Formula; Space group; Method; Result; experiment
Ba2Mg14Zn3; R-3m; r2SCAN; magnetic moment per atom 0.00 Bohr magnetons per atom; -
Gd3HgB; Pm-3m, #221; r2SCAN; magnetic moment per atom 4.62 Bohr magnetons per atom; -
rubidium iodide (RbI); P63/mmc, #194; r²SCAN+rVV10; "mass density 2.88 g/cm^3; energy of cohesion 2.76 eV atom⁻¹"; "RbI (Fm-3m): cohesive energy = 515 kJ/mol (heats of formation); RbI (NaCl type, Fm-3m): density = 3.55 g/cm³"
cubic perovskite EuPdH3; -; PBE; magnetic moment per atom 1.39 Bohr magnetons per atom; -
Co4Fe5Ge3O16; Pm, #6; r²SCAN+U; volume per atom 10.5 Å³ per atom; -
In2SnCl6; Fm-3m, #225; HSEsol; volume per atom 26.8 Å³ per atom; -
Cs2PdI5; P4/mmm, #123; r2SCAN; "mass density 4.47 g/cm^3; E_hull (compound itself excluded from the hull) 7 meV/atom; energy of cohesion 2.49 eV atom⁻¹"; -
YCuSn; P63/mmc, #194; r2SCAN; "modulus of elasticity in shear 40 GPa; E 103 GPa"; -